## pseudomorphic Pt monolayer on W(110)
r²SCAN+rVV10 results
remark: the added element's arrangement is assumed
d-band center of surface-layer Pt relative to the Fermi level: -2.97 eV